## GeAs2, neutral Ge-site vacancy (site 2 of 2) in a sheet, 48-atom simulation cell
HSE06 results
calculated widest gap near the Fermi level: 1.012 eV
calculated gap between filled and empty levels: 0.542 eV

## CsSnF3 (Pnma, no. 62), neutral F-site vacancy (site 1 of 3), pure-element reservoirs, 40-atom supercell
HSE06 results
remark: doubtful: it includes the strain energy of another functional's geometry
formation energy: 5.1 eV

## SrSbS2I (P2_1/m, no. 11), (110) facet, t_film = 8.4 Å
HSE06 results
ionization potential: 6.6 eV

## ordered Sn0.25Ge0.5625Si0.1875 (P1, no. 1), Ge-site In (site 7 of 9), 1 of 18 replaced
r2SCAN+rVV10 results
remark: doubtful
substitution energy: 0.5 eV

## Sr2ZnIn2 (C2/m, no. 12), neutral In-site vacancy (next to 2 Zn), pure-element reservoirs, 30-atom supercell
HSE06 results
remark: doubtful: it includes the strain energy of another functional's geometry
formation energy: 1.3 eV

## sillimanite (Al2SiO5) (Pnma), As substituting for O (next to 1 Si), 1 in 20
r2SCAN+D3(BJ)-ATM results
net spin moment of the cell: 1 μB
largest spin moment on one atom: 0.345 μB

## ordered W0.5Mo0.5S0.5Te0.5Se (Cm, no. 8)
PET-OMat-S+D3(BJ) (machine-learned potential) results
bulk modulus: 51 GPa

## WCrB (Pnma, no. 62), neutral W-site vacancy, pure-element reservoirs, 24-atom supercell
r2SCAN+rVV10 results
formation energy: 3.4 eV

## 4H-Ag (P63/mmc), Zn substituting for Ag (site 2 of 2), 1 in 36
PET-OMat-S (machine-learned potential) results
substitution energy: -0.2 eV

## NiZn2Al6 (P-62m, no. 189), (10-10) facet, t_film = 6.0 Å
HSE12s results
work function: 4.5 eV

## CdSnSb2, (110) thin film, ~14 Å thick, outermost Sb replaced by Bi
PBEsol results
mean distance to the nearest neighbour: 2.801 Å
height between the outermost atoms: 12.68 Å
distance from a replaced site to the nearest atom of the rest of the film: 2.812 Å

## Ba3Sb2P (P-62m), neutral P interstitial, 36-atom cell
HSE06 results
calculated widest gap near the Fermi level: 0.546 eV
calculated gap between filled and empty levels: 0.000 eV

## Fe2CoPt3Ni2 (Pmmm, no. 47)
PBEsol results
density of states within about 0.4 eV of the Fermi level: 0.810 states/eV per atom
spin polarisation near the Fermi level: -38.12 %
largest spin moment on one atom: 3.031 μB

## LuScCu2O2Se2 (P4mm, no. 99), neutral H interstitial, pure-element reservoirs, 32-atom supercell
r2SCAN results
remark: doubtful: it includes the strain energy of another functional's geometry
formation energy: 1.6 eV

## Ruddlesden–Popper Sr3Ti2O7 (I4/mmm, no. 139)
DD-PBE0 results
calculated widest gap near the Fermi level: 3.740 eV
calculated gap between filled and empty levels: 3.740 eV
experiment: band gap 3.2 eV (layered perovskite)

## ordered Ge0.0625Si0.9375 (Pmm2, no. 25), neutral Si-site vacancy (site 3 of 11), 32-atom simulation cell
PBEsol results
mean outward shift of the defect site's first shell of neighbours: -0.225 Å
largest shift of a host atom: 0.336 Å